First-principles data

At the PET-OMat-S (machine-learned potential) level, neutral copper on the aluminum site (CuAl) in AlCu2Sc (Fm-3m, #225) (32-atom cell, from the pure elements) shows a ΔE_f of 1.14 eV.
At the DFT-LDA level, a neutral vacancy on the tellurium sublattice (VTe) (site 3 of 3) in Pb8Se3Te5 (Pmm2, #25) (32-atom cell) shows a calculated energy gap between occupied and unoccupied states of 0.173 eV.